formula & system & method & remark & log10 of the uptake rate on TiSi2(001) over that on SiO2 (150 °C) & log10 of the uptake rate on TiSi2(001) over that on SiO2 (250 °C) & log10 of the uptake rate on TiSi2(001) over that on SiO2 (350 °C) \\
\hline
bare C54-TiSi$_2$(001) surface relative to amorphous SiO$_2$ (OH density 4.1 nm⁻²) & initial uptake of dicarbonyl(methylcyclopentadienyl)(nitrosyl)molybdenum with no inhibitor, at 10 Pa precursor & transition-state theory on r2SCAN+rVV10 (no better than guessing on published processes) & this method missed its lab check on sticking probabilities; first steps on ideal surfaces, not a film's selectivity; one patch of a glass that a learned potential made; the slab has a lower form; this approach missed its lab check on selectivity; uptake on TiSi2(001) may be too high & 13.4 & 11.8 & 10.7 \\